First-principles data

## Y3AgZn2 (P4/mmm), (101) surface, 13.4 Å film
DFT-PBEsol results
computed band gap: 0.00 eV